Simulation summary

crystal & space group & functional & remark & formation energy [eV per atom] \\
\hline
orthorhombic Ag$_2$HgSI$_2$ & #36 & DFT-HSE06 & - & -0.41 \\
tetragonal Mg$_2$La$_3$In & #123 & DFT-PBEsol & - & -0.23 \\
tetragonal Hf$_4$Zr$_8$AgAu$_3$ & #139 & SevenNet-l3i5 (machine-learned potential) & - & -0.28 \\
Na2CdSiSe4 & I-42m & PET-OMAD-S (machine-learned potential) & - & -0.77 \\
RbSrCl2Br & P4/mbm & DFT-r2SCAN & - & -2.50 \\
orthorhombic La$_3$PAs$_2$ & #71 & WC & doubtful: it includes the strain energy of another functional's geometry & -1.57 \\
trigonal Mg$_6$PtAg$_2$ & #164 & PET-OMat-S (machine-learned potential) & - & -0.30 \\
Nb2Te & C2/m & DFT-PBEsol & - & -0.31 \\
orthorhombic La$_4$NiPt$_5$Mn$_2$Si$_8$ & #42 & SevenNet-l3i5 (machine-learned potential) & - & -0.97 \\
monoclinic InTaOBr$_4$ & #5 & DFT (LDA) & doubtful: it includes the strain energy of another functional's geometry & -1.52 \\
Mg4SnTeSe4 & Cm & DFT-r2SCAN & - & -1.10 \\
Ta4Os3Ru & C2 & rMS-RPBEl & doubtful: it includes the strain energy of another functional's geometry & -0.17 \\